{"compound": "corundum (alumina)", "system": "complex of Y substituting for Al and C substituting for Al, C1 geometry, q = +1", "method": "RPBE at r²SCAN's lattice", "average C–O bond length over 3 bonds to the defect C [Å]": 1.302}